Computed values

1. Al3BNAs2P (Cm): DFT-LDA (remark: doubtful: it includes the strain energy of another functional's geometry) E_mix (ref. Al3BNP3 and Al3BNAs3, both Cm) -20.59 meV per atom